DFT results

zinc-blende GaAs (F-43m), W on Ga's site, charge 0, spin 1/2, about D2d symmetry, nucleus: Ga with 4 As at 2.45 to 2.47 Å, 4.02 Å from the atom with the most spin, mean of 8 alike; r²SCAN on HSE06 geometries (remark: the ground state is unsure; the isotropic part lacks core polarization; in a test radical the isotropic part was over 25% off the all-electron value); isotropic ⁶⁹Ga hyperfine coupling a 8.96 MHz; axial ⁶⁹Ga hyperfine coupling b (A∥ = a + 2b) 1.72 MHz
gaseous MoCp2Cl; ωB97M-V//ωB97X-D3(BJ); ground-state spin multiplicity 2
monolayer MoS2, one impact of a neutral 25 eV Cl atom, incident along the normal, on a line that passes 1.44 Å from S at the top and 1.89 Å from S at the top, slab at 0 K; r²SCAN+rVV10 on r²SCAN geometries (remark: not checked against measurements; a longer run might end differently; one trajectory, not a mean); lasting energy change (of the relaxed slab holding the Cl and whatever left it, at rest, over the untouched slab and the free projectile) -0.83 eV
low-quartz SiO2 (0001) surface covered with geminal silanols at 9.7 OH groups per nm², etch step (*O)SiF3 + FNO(g) → *ONO + SiF4(g) (FNO breaking the last Si-O back bond; once the site has reacted with 1 HF), 1.44 nm² cell; HSE06-D3(BJ)//r²SCAN+rVV10 with a ωB97M-V cluster correction (remark: r2SCAN+rVV10 missed its lab check on barriers; a lower path may exist); activation barrier (from an intermediate) 1.19 eV; transition-state energy (relative to the separated reactants) 0.96 eV; reverse barrier (from the adsorbed products) 1.04 eV; overall barrier (largest rise from any state to a later one, desorption included) 1.19 eV
bare β-Mo2N(001), recoil ejection of N from the surface, kick along the outward normal to the N atom, which has 5 N-Mo bonds to the surface and is outermost, 1.44 nm² cell at 0 K; r²SCAN molecular dynamics (remark: not checked against measurements; from the kinematics of one elastic head-on hit from behind, so not a sputtering threshold); minimum He ion energy to give the threshold recoil 12.3 eV; minimum Ne ion energy to give the threshold recoil 8.81 eV; minimum Ar ion energy to give the threshold recoil 11.1 eV; minimum Kr ion energy to give the threshold recoil 17.4 eV; minimum Xe ion energy to give the threshold recoil 24.5 eV; minimum electron energy to give the threshold recoil 51.8 keV
Ga-Zn-O in the amorphous phase (Ga:Zn at. ratio 1:1), O atom (bonded to 2 Ga and 1 Zn at 1.83 to 1.95 Å) (the higher in coupling of 2 such), defect-free, quenched sample 3; DFT-r2SCAN (remark: such values missed their lab check; a learned potential made the glass); quadrupole coupling C_Q of ¹⁷O 5.10 MHz; field-gradient asymmetry η 0.79
near-interface O vacancy in HfO2/SiO2/strained Si0.75Ge0.25(001) (in-plane lattice constant of Si), 2.6 Å into the amorphous SiO2 from interface 1, the upper (001) face of Si0.75Ge0.25 against SiO2, total charge 0, reaction: among the atoms of Si-Si + HF, a step that breaks F-H and forms Hf-O, O-Hf, Si-H and Si-F; DFT-r2SCAN (remark: one path at one site in one model; a more direct path may be much lower; not checked against measurements); reverse barrier 4.46 eV
solid V(C11H21Si2)2 (C11H21Si2 has SMILES C[Si](C)(C)c1cc[c-]([Si](C)(C)C)c1), molecular crystal, space group C2/c, 2 formula units per primitive cell; rev-vdW-DF2 (remark: this method missed its lab check on differences between like compounds; this functional's sublimation energies depend on the pseudopotentials); static sublimation energy (no vibrations) 138.4 kJ/mol; sublimation enthalpy at 298 K 134.5 kJ/mol; energy to separate the crystal into unrelaxed molecules 146.0 kJ/mol; energy change of a free molecule on relaxing from its shape in the crystal -7.6 kJ/mol
a single Ti adatom at an A step (with a square microfacet) of Ag(111); RPBE (remark: the adatom is metastable, as it's lower once it enters or rearranges the surface); energy at the step's foot relative to the terrace -0.638 eV
monoclinic zirconia, complex formed by C incorporated on the O sublattice and Mg incorporated on the Zr sublattice, charge 0, spin 1, on the O site with 3 Zr at a mean 2.09 Å, about C1 symmetry, nucleus: C with 1 O at 1.32 Å, 3 Zr at 2.36 to 2.71 Å and 1 Mg at 2.40 Å, part of the defect and with the most spin; DFT-HSE06; principal ¹³C hyperfine value (smallest in size) -13.4 MHz; principal ¹³C hyperfine value (middle in size) 72.4 MHz; principal ¹³C hyperfine value (largest in size) 82.8 MHz; core-polarization part of the isotropic ¹³C hyperfine coupling -66.0 MHz
the reaction Al(CH3)I2* → Al(CH3)I* + I* on Mo(110); r²SCAN+rVV10//rev-vdW-DF2 (remark: the same calculation in rev-vdW-DF2 missed its lab check; a bond is so stretched that an adsorbate may be little more than its pieces; a pose with a barely broken bond is lower); activation barrier from the adsorbed reactant 0.21 eV
rutile TiO2 with 1 Ti replaced by Sc and 1 interstitial lithium in a supercell of 16 formula units, lowest arrangement found, stress-free, space group P1, the ideal rutile cell's axes a ≤ b, single domain at 0 K and fixed strain; r²SCAN+rVV10 with PBEsol's Born charges and ε∞ (remark: this method missed its lab check; the rutile cell can't hold a distortion that may lower it; undoped rutile TiO2 comes out much too soft); mean static permittivity 162; static permittivity along a 138; static permittivity along b 145; static permittivity along c 204